Computed values

| crystal | system | functional | remark | E$_{a}$ (forward) [eV] |
|---|---|---|---|---|
| C DB with three Si nearest neighbours near the interface of SiO$_{2}$/4H-SiC, polar faces | 0.8 Å into the 4H-SiC from interface 2, the C face, (000-1), of 4H-SiC against SiO2, total charge +1, reaction: C-H + H in a bond of the channel → bare C + H2 | HISS | one path at one site in one model; an end point may not be fully relaxed; more than one step, with one saddle converged; the path dips below its start; the same calculation in HSE06 missed its lab check | 2.30 |